CCSD(T)//ωB97X-D3(BJ) run on reaction CF₃Br(g) + e⁻ → CF₂Br(g) + F⁻(g) (remark: not checked against measurements) finished: thermochemical threshold energy at 0 K = 1.86 eV
PBE0-D3(BJ) run on gas-phase reaction SiMe2F2 → SiMeF2 + Me finished: bond dissociation enthalpy at 298 K = 396.1 kJ/mol, reaction entropy at 298 K and 1 bar = 169 J/(mol K)